Computed values

At the detailed balance with unit sticking on rev-vdW-DF2 level, cyclo[C(CH$_3$)(SiH$_3$)CHCHCHCH]* on Si-terminated HfSi(210) (b < c < a setting) (remark: this method missed its lab check on binding energies) shows a log10 k$_{des}$ (s⁻¹) at 200 °C of -2.2, a log10 k$_{des}$ (s⁻¹) at 300 °C of 1.4 and a log10 k$_{des}$ (s⁻¹) at 400 °C of 3.9.

According to r²SCAN+rVV10, a Cl atom (bonded to Si; accepting 2 H bonds from N; one of 2 alike) of intact adsorbed SiCl4 on NH$_2$/H-terminated AlN(10$\bar{1}$0) (one NH$_2$ on each top-layer Al, one H on each top-layer N) (coverage 1.08 per nm²) has a Cl–Si bond length of 2.23 Å, a minimum H-to-acceptor distance in H-bonds accepted from nitrogen donors of 2.52 Å and a height h above the top non-H atom of the adsorbate-free slab of 1.3 Å.

According to HSE06 on r²SCAN geometries, an O atom (bonded to 1 In and 2 Zn; 3.73 Å from the defect) at an O vacancy holding two H (charge +2; as one H on metal and a hydroxyl; the missing O was bonded to 2 In and 2 Zn; nearest metals In at 2.1 Å, Zn at 2.1 Å, Zn at 2.4 Å, In at 2.8 Å and Zn at 3.0 Å) in amorphous indium zinc oxide with an atomic In:Zn ratio of 1:2 (remark: such values missed their lab check; a learned potential made the glass) has a ¹⁷O NMR quadrupolar coupling parameter C_Q of -3.20 MHz.

At the r²SCAN with half a core hole level, an O atom (neighbours Ga at 1.81 Å (which has 4 O), Zn at 2.01 Å (4 O), Zn at 2.09 Å (4 O), Zn at 2.13 Å (5 O)) in amorphous multicomponent oxide with In, Ga and Zn cations in a mole ratio of 2:1:3 (defect-free, quenched sample 5, 1 eV broadening, energy scale calibrated to ZnO's measured peak) (remark: not checked against measurements; a learned potential made the glass) shows an oxygen K-edge photoabsorption cross section at peak 1 of 3 of 0.84 Mb, a peak absorption cross section at the oxygen K edge (2nd peak out of 3) of 1.11 Mb and a photoabsorption cross-section σ at the 3rd of 3 O K-edge peaks of 1.13 Mb.

According to HSE06 on r²SCAN geometries, an O atom (bonded to 1 Ga and 2 Zn; 2.56 Å from the defect) at an O vacancy (charge +2; the missing O was bonded to 2 Ga and 1 Zn; nearest metals Zn at 1.5 Å, Ga at 2.1 Å, Ga at 2.9 Å, Zn at 3.1 Å and Ga at 3.3 Å) in amorphous gallium zinc oxide with an atomic Ga:Zn ratio of 1:1 (remark: such values missed their lab check; a learned potential made the glass; includes a lasting rearrangement of the glass) has a ¹⁷O NMR quadrupolar coupling parameter C_Q of 3.84 MHz.

At the DFT (r2SCAN) level, the complex formed by C incorporated on the O sublattice and Sr incorporated on the Hf sublattice in monoclinic hafnium oxide (in its lowest form at each charge) (remark: the supercell may bias an open shell's anisotropy; not checked against measurements) shows a P$_{min}$ (q = -1, E$_F$ at VBM), lowest principal value of the elastic dipole tensor P$_{ij}$ (P > 0 for expansion) of 13.0 eV, a middle of the three eigenvalues of the elastic dipole P, charge state q = -1, Fermi level pinned at the VBM, P > 0 for expansion of 23.9 eV and a largest principal value of the elastic dipole tensor in charge state -1 with the Fermi level at the VBM (positive for lattice expansion) of 32.2 eV.

According to harmonic transition-state theory on r²SCAN+rVV10//rev-vdW-DF2, Mo(NH$_3$)(PF$_3$)$_3$* dissociation to Mo(NH$_2$)(PF$_3$)$_3$* and H* on the Mo/N termination of β-Mo$_2$N(001) (remark: the same calculation in rev-vdW-DF2 missed its lab check on barriers; only an estimate, as no saddle converged) has a 200 °C forward rate constant, log10(k/s⁻¹) of 7.9, a 300 °C forward rate constant, log10(k/s⁻¹) of 8.6, a 400 °C forward rate constant, log10(k/s⁻¹) of 9.1 and a log10 of the reverse rate coefficient in s⁻¹ per surface site at 300 °C, for unit coverages of the reacting species of -3.2.

At the r²SCAN+rVV10 level, the reaction C2H5* → H* + C2H4(g) (β-hydride elimination; the group's β H atom goes to a surface P atom that is bonded to its site) at two bonded surface atoms (In-C2H5 and bare P) on otherwise clean InP(111)A-(2×2) (1.80 nm² cell) shows a change in activation barrier due to zero-point energy of -0.18 eV and a zero-point energy correction to the reaction energy to the separated products of -0.14 eV.

According to harmonic transition-state theory on optB88-vdW//rev-vdW-DF2, the MoF$_5$* → MoF$_4$* + F* step on Si-terminated Mo$_3$Si(110) at a N(CH$_3$)$_2$ precoverage of 3.0 nm⁻² (1.35 nm² cell) (remark: the same calculation in rev-vdW-DF2 missed its lab check on clean surfaces' barriers; the layer rearranges into a higher form than its reference, and a lower one may exist; may be too fast, as any rise to the separated fragments isn't counted) has a 200 °C forward rate constant, log10(k/s⁻¹) of 10.6, a 300 °C forward rate constant, log10(k/s⁻¹) of 11.1, a 400 °C forward rate constant, log10(k/s⁻¹) of 11.4 and a log10 of the reactive sticking coefficient at 300 °C, neglecting site blocking by the layer of 0.0.

According to LAK on r²SCAN geometries, an O atom (bonded to 2 Ga and 1 Zn; 2.75 Å from the defect) at an O vacancy holding one H (charge -1; as H on metal; the missing O was bonded to 2 Ga and 1 Zn; nearest metals Zn at 1.8 Å, Ga at 1.9 Å, Ga at 2.1 Å, Zn at 2.7 Å and Ga at 3.4 Å) in amorphous gallium zinc oxide with an atomic Ga:Zn ratio of 1:2 (remark: such values missed their lab check; a learned potential made the glass; metals trap two of the electrons, and in HSE06 such forms are almost never as stable as charge +1) has a ¹⁷O NMR quadrupolar coupling parameter C_Q of 4.23 MHz.

At the r²SCAN-D4/SMD//B3LYP-D4 level, the aqueous cleavage of the Si-N bond of Si(OH)3-NH2 (a cluster model of silicon nitride) by HF2⁻ (1 further explicit water, etchant at 1 mol/L, associative path) (remark: this method missed its lab check; with so few waters the separated reactants lie too high, so the etchant seems too reactive) shows a Gibbs free energy of the product complex relative to the separated reactants at 25 °C of -56.2 kJ mol⁻¹.

At the harmonic transition-state theory on r²SCAN+rVV10//rev-vdW-DF2 level, the reaction AlF2* → AlF* + F* on Al-terminated D023-ZrAl3(110) (remark: the same calculation in rev-vdW-DF2 missed its lab check on barriers) shows a 200 °C forward rate constant, log10(k/s⁻¹) of 6.3, a 300 °C forward rate constant, log10(k/s⁻¹) of 7.5, a 400 °C forward rate constant, log10(k/s⁻¹) of 8.3 and a log10 of the reverse rate coefficient in s⁻¹ per surface site at 300 °C, for unit coverages of the reacting species of 9.6.

At the r²SCAN+rVV10//rev-vdW-DF2 level, the reaction SiH3N(CH3)2* → SiH2N(CH3)2* + H* on Si-terminated C54-TiSi2(111) precovered with 13.2 F per nm² (1.36 nm² cell) (remark: the same calculation in rev-vdW-DF2 missed its lab check on clean surfaces' barriers; the layer has a lower arrangement that the search missed; the barrier may be too high, as the path starts above the reactants' lowest state; the surface itself rearranges; counts from the reactant's rearranged layer; the top may be too high, as its layer is in a higher form than the reactant's; the search may have missed a lower arrangement of the layer; may include a further rebuilding of the surface; the layer is metastable; the clean surface's value is doubtful) shows an E$_{TS}$(covered) − E$_{TS}$(clean), both relative to the gas phase of 0.63 eV.

According to r²SCAN on HSE06 geometries, vanadium (V, which isn't a vacancy) on Zr's site in monoclinic ZrO2 in P21/c (charge -1, spin 1, about C1 symmetry, nucleus: Zr with 7 O at 2.08 to 2.27 Å, 3.42 Å from the atom with the most spin) (remark: hardly checked against measurements for such a metal; the isotropic part is numerically unsure by about 3 MHz; the isotropic part lacks core polarization; in a test radical the isotropic part was over 25% off the all-electron value) has an a$_{iso}$(⁹¹Zr) of -2.25 MHz.

According to r²SCAN with a full core hole, an O atom (of a hydroxyl; neighbours Ga at 1.97 Å (which has 5 O), In at 2.15 Å (6 O), Zn at 2.21 Å (5 O); H at 0.997 Å; 1.0 Å from the defect) at interstitial H (charge +1; as a hydroxyl; nearest metals Zn at 2.5 Å, Ga at 2.6 Å, In at 2.6 Å, Ga at 2.8 Å and Ga at 2.8 Å) in amorphous In-Ga-Zn oxide (In:Ga:Zn = 1:4:1) (1 eV broadening, energy scale calibrated to ZnO's measured peak) (remark: not checked against measurements; a learned potential made the glass; includes a lasting rearrangement of the glass) has an oxygen K-edge photoabsorption cross section at peak 1 of 2 of 1.71 Mb and a peak absorption cross section at the oxygen K edge (2nd peak out of 2) of 0.33 Mb.

According to r²SCAN+rVV10 on rescaled r²SCAN geometries, S at an interstitial site in tetragonal iridium oxide in P4$_2$/mnm (S takes a site of O and pushes that atom out, under 1 bar of S2, if no compound forms) (remark: not checked against measurements) has a log10 of the sulfur solubility (atoms per host atom) at 100 °C of -53.4, a log10 of the sulfur solubility (atoms per host atom) at 400 °C of -32.0 and a log10 of the sulfur solubility (atoms per host atom) at 800 °C of -22.1.

At the binary-encounter-Bethe (BEB) theory on G0W0 levels//ωB97X-D3(BJ) level, gaseous AlOI (name: iodooxoaluminium) (remark: not checked against measurements) shows an electron-impact ionisation rate coefficient for Maxwellian electrons at kT = 2 eV of 3.4e-16 m³/s, an electron-impact ionisation rate coefficient for Maxwellian electrons at kT = 3 eV of 2.8e-15 m³/s, an electron-impact ionisation rate coefficient for Maxwellian electrons at kT = 5 eV of 1.7e-14 m³/s and an electron-impact ionisation rate coefficient for Maxwellian electrons at kT = 10 eV of 8e-14 m³/s.

According to PBEsol on r²SCAN geometries, Ni diffusion via vacancies in cubic niobium carbide in Fm$\bar{3}$m (on C's site, paired with a vacancy of C) (remark: not checked against measurements; the ideal crystal is unstable in this method) has a vacancy–solute binding energy, positive for attraction of -0.05 eV.

At the TASK level, a near-interface V_O–Cl complex for HfO$_2$/SiO$_2$ on Si(001) (0.1 Å into the amorphous SiO2 from interface 1, the upper (001) face of Si against SiO2) (remark: one site in one model; shallow levels aren't counted; the passivant doesn't stay bonded at the defect; its depth differs with its charge) shows a charge state stable for all Fermi levels in the Si band gap of -1 e.

At the DFT (LDA) level, Nd/Al co-doped BaTiO$_3$ perovskite (2 Nd replacing Ba and 2 Al replacing Ti per 8 f.u.) (one quasi-random cell, stress-free, space group Cm, pseudocubic axes a ≤ b ≤ c) (remark: not checked against measurements; the cell is polar, so this may be a frozen ferroelectric's response; includes local shifts around the defects) shows a formal-charge ionic polarization of 8.8 μC/cm2.

According to DFT (r2SCAN), an O atom (bonded to 4 In; to 3 In without the defect; 3.75 Å from the defect) at interstitial H (charge -1; as a hydroxyl; nearest metals Ga at 2.4 Å, In at 2.4 Å, In at 2.5 Å, In at 2.7 Å and In at 3.5 Å) in amorphous indium gallium oxide with an atomic In:Ga ratio of 3:1 (remark: such values missed their lab check; a learned potential made the glass; metals trap two of the electrons, and in HSE06 such forms are almost never as stable as charge +1; includes a lasting rearrangement of the glass) has a ¹⁷O NMR quadrupolar coupling parameter C_Q of 4.01 MHz and an asymmetry parameter of the nuclear quadrupole interaction of 0.58.

At the PBE0-D3(BJ)/SMD//B3LYP-D4 level, the aqueous cleavage of the Si-O bond of SiF3-OSiH3 (a cluster model of SiO2) by HF2⁻ (2 further explicit waters, etchant at 1 mol/L, associative path) (remark: this method missed its lab check; rough, as its top isn't a saddle) shows an overall free-energy barrier ΔG‡ (25 °C, largest climb from the reactants or any earlier minimum) of 30.4 kJ mol⁻¹ and a lg(k/s⁻¹) per bond from Eyring theory at 25 °C and c(etchant) = 1 mol/L of 7.5.

At the rev-vdW-DF2 level, the band of the Mo-N stretch of N bonded to two C and Mo (3 modes per cell) at the reacting site before the step O-Mo(NMe2)3* → O-MoH(NMe2)2* + MeN=CH2 (earlier: Mo(NMe2)4 binds at O-H and loses NMe2 as HNMe2) on α-cristobalite SiO$_2$(101) surface with 4.9 single silanol groups per nm² (1.6 nm² cell) shows an average length of the stretching bonds of 1.944 Å.

According to r²SCAN+rVV10, a free-standing (100) film of 8 cation layers cut from tetragonal (P42/nmc) Hf0.5Zr0.5O2 (indexed on a 3.6 × 3.6 × 5.2 Å cell, Hf and Zr in alternate planes, with 1 × (O replaced by 2 Cl) on each face per 37 Å² cell) (remark: not checked against measurements) has a mean effective coordination number CN_eff for cation plane 1 from the top surface and its counterpart from the bottom surface of 5.8, a mean effective coordination number CN_eff for cation plane 2 from the top surface and its counterpart from the bottom surface of 6.9, a mean effective coordination number CN_eff for cation plane 3 from the top surface and its counterpart from the bottom surface of 6.8 and a mean effective coordination number CN_eff for cation plane 4 from the top surface and its counterpart from the bottom surface of 6.8.

According to hybrid DFT (HSE06), substitutional F on the O site in amorphous In-Ga-O (In:Ga = 1:5) (at an O site originally bonded to Ga at 1.84 Å, Ga at 1.84 Å, Ga at 1.92 Å, Fermi level at the conduction band minimum, against ½F2 and ½O2) (remark: a learned potential made the glass; not checked against measurements; one site in one model; it settled at another place or with other bonds; includes a lasting rearrangement of the glass) has a defect formation energy E^f[X^q] for q = +1 of 0.03 eV.

At the optB88-vdW//rev-vdW-DF2 level, CH$_3$CHCH* → CH$_2$CHCH* + H* on the Si-terminated Mo$_5$Si$_3$(110) surface (remark: the same calculation in rev-vdW-DF2 missed its lab check; a much lower path may exist) shows a forward barrier E$_a$,fwd, referenced to the adsorbed reactant of 1.24 eV.

According to DFT (r2SCAN), Ga diffusion via vacancies in trigonal divanadium nitride in P$\bar{3}$1m (on V's site, paired with a vacancy of V) (remark: not checked against measurements; activation energies built on it missed their lab check) has a migration barrier within the (001) plane of 2.86 eV, an upper limit on the migration energy for diffusion in all three dimensions of 2.99 eV and a highest transition-state energy among the impurity hops, referenced to the ground-state impurity–vacancy complex of 0.64 eV.

According to rev-vdW-DF2, adsorbed CH$_3$CH$_2$CH$_3$ → adsorbed CH$_3$CH$_2$CH$_2$ + adsorbed H on η2-CuAl(001) with Al/Cu termination, lattice axes labelled so that b < c < a (remark: not checked against measurements) has a reaction energy with each species adsorbed separately of -0.05 eV.

According to HSE06 ΔSCF on r²SCAN geometries, the complex formed by N at an interstitial site and N at an interstitial site in 4H-silicon carbide (4H polytype, charge -2, on the C site with 4 Si at 1.88 to 1.90 Å, atom: N with 1 C at 1.44 Å and 2 Si at 1.67 to 1.75 Å, part of the defect) (remark: such values missed their lab check) has a N 1s XPS chemical shift vs. N on the C site (q = +1) of -3.51 eV.

According to DFT-PBEsol, one added atom of gallium in cubic cobalt disilicide in Fm$\bar{3}$m (having taken the site of one Co, which it pushed off) (remark: not checked against measurements; probably only metastable against splitting into two defects) has a defect formation energy relative to the lowest-energy Ga site at the Co-rich limit where a native defect becomes spontaneous of 1.10 eV, a defect formation energy relative to the lowest-energy Ga site at the Si-rich limit where a native defect becomes spontaneous of 1.02 eV and a relative formation energy of Ga (most stable site = 0) at chemical potentials midway between the two limits of 0.89 eV.

According to rev-vdW-DF2, H-adatom-decorated Zr_Mo in isolated 1L 2H-MoTe$_2$ has a stable charge state at midgap Fermi level of -1 e.

According to r²SCAN on HSE06 geometries, Co incorporated on the Ti sublattice in tetragonal strontium titanate in I4/mcm (charge -1, spin 2, about C1 symmetry, nucleus: Ti with 6 O at 1.87 to 2.04 Å, 3.88 Å from the atom with the most spin) (remark: the ground state is unsure; some of the distortion may be the host's own) has a spin-up minus spin-down electron count in the atom's Voronoi cell of 0.013 electrons.